First-principles data

Q: What does r2SCAN + Boltzmann transport with electron-phonon scattering give for SnSr (Cmcm, no. 63) (unit cell chosen so that c < a < b) (remark: this method missed its lab check on Hall coefficients for a constant mean free path; so anisotropic that a polycrystal's value can lie far from the mean)?
A: The 295 K ordinary Hall coeff. (low field, B along a, − for electrons, + for holes) is -13.4 ×10⁻¹⁰ m³/C, the low-field ordinary Hall constant at 295 K for a field applied along the b direction (positive if hole-like) is 15.9 ×10⁻¹⁰ m³/C, the normal Hall coefficient at 295 K in a weak magnetic field parallel to c (negative for n-type conduction) is -0.049 ×10⁻¹⁰ m³/C and the orientationally averaged weak-field ordinary Hall coefficient at 295 K is 0.823 ×10⁻¹⁰ m³/C.

Q: What does LAK + Boltzmann transport with a constant mean free path give for Hf3Te2 (I4/mmm, no. 139) (r2SCAN lattice parameters and atomic positions) (remark: the same calculation in r2SCAN missed its lab check; without dispersion, so weakly bound layers or chains may lie too far apart; so anisotropic that a polycrystal's value can lie far from the mean)?
A: The 295 K ordinary Hall coeff. (low field, B along a, − for electrons, + for holes) is 6.81 ×10⁻¹⁰ m³/C, the normal Hall coefficient at 295 K in a weak magnetic field parallel to c (negative for n-type conduction) is -3.82 ×10⁻¹⁰ m³/C and the orientationally averaged weak-field ordinary Hall coefficient at 295 K is 3.27 ×10⁻¹⁰ m³/C.

Task: estimate the LAK + Boltzmann transport with a constant mean free path result for FeSi-type GaPd (r2SCAN lattice parameters and atomic positions) (remark: the same calculation in r2SCAN missed its lab check).
Answer: 295 K ordinary Hall coeff. (low field, − for electrons, + for holes) 5.78 ×10⁻¹⁰ m³/C

Q: What does r2SCAN + Boltzmann transport with a constant relaxation time give for AsLa5Pb3 (P63/mcm, no. 193) (r2SCAN lattice parameters and atomic positions) (remark: this method missed its lab check on Hall coefficients for a constant mean free path; its Fermi surface is small, so slight doping could change this greatly; the mean Hall coefficient's sign depends on the scattering that is assumed)?
A: The 295 K ordinary Hall coeff. (low field, B along a, − for electrons, + for holes) is 269 ×10⁻¹⁰ m³/C, the normal Hall coefficient at 295 K in a weak magnetic field parallel to c (negative for n-type conduction) is -202 ×10⁻¹⁰ m³/C and the orientationally averaged weak-field ordinary Hall coefficient at 295 K is 112 ×10⁻¹⁰ m³/C.

Q: What does LAK + Boltzmann transport with a constant relaxation time give for ThCr2Si2-type Ir2Si2Y (r2SCAN lattice parameters and atomic positions) (remark: the same calculation in r2SCAN missed its lab check on Hall coefficients for a constant mean free path)?
A: The 295 K ordinary Hall coeff. (low field, B along a, − for electrons, + for holes) is 5.63 ×10⁻¹⁰ m³/C, the normal Hall coefficient at 295 K in a weak magnetic field parallel to c (negative for n-type conduction) is 4.12 ×10⁻¹⁰ m³/C and the orientationally averaged weak-field ordinary Hall coefficient at 295 K is 5.13 ×10⁻¹⁰ m³/C.

Task: estimate the r2SCAN + Boltzmann transport with a constant mean free path result for SrNi4Sn2 (I4/mcm) (r2SCAN structure) (remark: this method missed its lab check; the bands' parts of the mean Hall coefficient nearly cancel, so unequal scattering could change even its sign).
Answer: 295 K ordinary Hall coeff. (low field, B along a, − for electrons, + for holes) -0.447 ×10⁻¹⁰ m³/C, normal Hall coefficient at 295 K in a weak magnetic field parallel to c (negative for n-type conduction) -2.09 ×10⁻¹⁰ m³/C and orientationally averaged weak-field ordinary Hall coefficient at 295 K -0.996 ×10⁻¹⁰ m³/C

Q: What does HSE06 + Boltzmann transport with a constant mean free path give for TiPtSi (Pnma) (r2SCAN structure, axes b < a < c) (remark: the same calculation in r2SCAN missed its lab check; a component's sign depends on the scattering that is assumed)?
A: The 295 K ordinary Hall coeff. (low field, B along a, − for electrons, + for holes) is 15.2 ×10⁻¹⁰ m³/C, the low-field ordinary Hall constant at 295 K for a field applied along the b direction (positive if hole-like) is 136 ×10⁻¹⁰ m³/C, the normal Hall coefficient at 295 K in a weak magnetic field parallel to c (negative for n-type conduction) is 67.7 ×10⁻¹⁰ m³/C and the orientationally averaged weak-field ordinary Hall coefficient at 295 K is 72.8 ×10⁻¹⁰ m³/C.

Task: estimate the r2SCAN + spin-orbit coupling + Boltzmann transport with a constant mean free path result for FePTa (Pnma, no. 62) (at the r2SCAN equilibrium geometry, lattice constants ordered b < a < c) (remark: the same calculation in r2SCAN missed its lab check).
Answer: 295 K ordinary Hall coeff. (low field, B along a, − for electrons, + for holes) -5.31 ×10⁻¹⁰ m³/C, low-field ordinary Hall constant at 295 K for a field applied along the b direction (positive if hole-like) 6.46 ×10⁻¹⁰ m³/C, normal Hall coefficient at 295 K in a weak magnetic field parallel to c (negative for n-type conduction) -10.4 ×10⁻¹⁰ m³/C and orientationally averaged weak-field ordinary Hall coefficient at 295 K -3.09 ×10⁻¹⁰ m³/C